We ran r²SCAN+rVV10 on Cu₃In (P6₃/mmc) and found that its ΔEf is -0.02 eV atom⁻¹.

When Ta₃GaC (Cmcm) is calculated with r2SCAN meta-GGA, the theoretical Eg is 0.00 eV.

When Ti₁₀Ta₅C₁₂ (P31m) is calculated with r2SCAN meta-GGA, the ΔEf is -0.91 eV atom⁻¹.

We ran r²SCAN+U on an AgCu₃O₂(110) slab (I4₁32) and found that its γ_surf is 0.73 J/m².

We ran r2SCAN meta-GGA on a BaMn₂Ge₂(103) slab (I4/mmm) and found that its γ_surf is 0.78 J/m².

When Hf₃BeB₅ (P-62m) is calculated with DFT (PBEsol), the mass per unit volume is 10.91 g/cm3, the formation energy ΔEcp relative to the most competing phases is -16 meV/atom and the D(EF) is 0.18 per eV per atom.

We ran DFT (PBEsol) on the (01-15) face of lithium metavanadate (LiVO₃) (R3c) and found that its γ_surf is 0.70 J/m².

We ran r²SCAN+rVV10 on Cu₂ZnGaSi₂P₃S₃ (P3₁) and found that its ΔEf is -0.52 eV atom⁻¹.

We ran r²SCAN+rVV10 on CsAu₃Ga₄ (P4/mmm) and found that its shear modulus μ is 13 GPa and its tensile modulus is 34 GPa.

When aluminum antimonate (AlSbO₄) (Pbcn) is calculated with r2SCAN meta-GGA, the largest principal value of the r2SCAN BTE lattice thermal conductivity tensor at 300 K is 38.99 W/(m·K) and the ratio of lattice thermal conductivity to coefficient of linear thermal expansion at 300 K (r2SCAN) is 6.82 MW/m.

We ran r2SCAN meta-GGA on TiNbMo₂N₂ (P4mm) and found that its cell volume per atom is 12.1 Å³ per atom.

We ran an optimally tuned hybrid (PBE-based) on KNaNbOF5 (Pna21) and found that its tuned short-range Fock exchange fraction α is 31.1 % and its spread of the Wannier function used for tuning is 1.08 Å².